{"formula": "Ti3AlC", "sg": "Cmcm", "xc": "r2SCAN meta-GGA", "average interband dielectric loss factor ε″ over the 800–2500 nm band": 20}
{"formula": "FrBi(CO3)2", "sg": "C2/c", "xc": "r2SCAN meta-GGA", "non-SOC r2SCAN band gap [eV]": 4.70}